Calculated properties

Calculations on an O atom (bonded to 3 Ga at 1.95 to 2.00 Å) in a-InGaO (In:Ga = 1:5) (melt-quench model no. 4, without defects) with r²SCAN (remark: such values missed their lab check; a learned potential made the glass) yield an oxygen-17 quadrupolar coupling C_Q of 3.96 MHz and a quadrupolar asymmetry of 0.43. With rev-vdW-DF2//r2SCAN+rVV10, we obtain for the reaction N(surface) + 3/2 F2(g) → 3 F(surface) + 1/2 N2(g) on GaN(0001), with three F for every four top Ga atoms, after replacing 5.7 N per nm² by 3 F each (1.05 nm² cell) (remark: not checked against measurements; a rebuilt layer, which a real surface needn't reach; the polar slab has an unscreened field) a ΔE_r averaged over coverage from 0 to this value of -9.29 eV. Calculations on an O atom (bonded to 1 In and 3 Zn at 1.94 to 2.16 Å) in a-InZnO (In:Zn = 1:5) (melt-quench model no. 4, without defects) with r²SCAN (remark: such values missed their lab check; a learned potential made the glass) yield an oxygen-17 quadrupolar coupling C_Q of -2.68 MHz and a quadrupolar asymmetry of 0.56. Calculations on an In dangling bond (backed by two As and one O) near the interface of HfO2 on In-terminated InAs(001) (0.3 Å into the InAs from interface 1, the upper cation-terminated (001) face of InAs against HfO2, total charge 0, reaction: among the atoms of In• + HF, a step that breaks As-In and F-H and forms As-H) with HSE (remark: one path at one site in one model; a more direct path may be much lower; not checked against measurements) yield an E_TS − E_FS of 0.85 eV. Calculations on thermal Ir ALD (CpIr(COD) + O2) on Ir(111) (doses: 10 Pa for 2 s then 100 Pa for 10 s, with 5 s purges, cod: 1,5-cyclooctadiene) with a mean-field microkinetic model on r2SCAN+rVV10//rev-vdW-DF2 (worse than guessing on published processes) (remark: this model missed its lab check; the model has no sink for the precursor's carbon, so any that stays limits growth; no growth of Ir, with solid C favoured; that may be false, as this functional puts deposition too far uphill) yield a net GPC (Ir, 100 °C) of 0.00 atoms/nm², a net GPC (Ir, 200 °C) of 0.00 atoms/nm², a net GPC (Ir, 300 °C) of 0.00 atoms/nm² and a net GPC (Ir, 400 °C) of 0.00 atoms/nm². Calculations on the reaction 1/2 O2(g) → O(surface) on Ge(110)–H (one H per surface Ge) after uptake of 1.5 O per nm² (1.36 nm^2 surface supercell) with HSE06//r2SCAN+rVV10 (remark: r2SCAN+rVV10 missed its lab check on metals) yield a ΔE_r averaged over coverage from 0 to this value of -2.55 eV and an incremental reaction energy, averaged from 0.7 per nm² up to this coverage of -2.64 eV. Calculations on P migration (inward) at PtSi(011) (Si termination) (b < a < c setting, P coverage 1.3 nm⁻², lowest-energy site ≤ 2.37 Å deep → lowest-energy site 2.37–4.73 Å deep) with BEEF-vdW on rescaled rev-vdW-DF2 geometries (remark: not checked against measurements; metastable, as a structure with a displaced host atom lies over 1 eV lower; the saddle leads to a state with a displaced host atom; not the effective barrier, as the route passes a lower minimum that would trap the atom) yield an energy of the saddle point relative to the starting site, without zero-point energy of 1.77 eV. With harmonic transition-state theory on optB88-vdW//rev-vdW-DF2, we obtain for the reaction MoH2(NH3)Cp2* → MoH2Cp2* + NH3* on Mo/N-terminated β-Mo2N(001) (remark: the same calculation in rev-vdW-DF2 missed its lab check on barriers; an adsorbate's ring lies on the surface, and has nearly left its metal; the program warned about an electronic state; the barrier may be far too high, as the path may not begin at the reactant's lowest pose) a log10 of the reverse rate constant in s⁻¹ at 300 °C, per site at unit coverages of -3.7.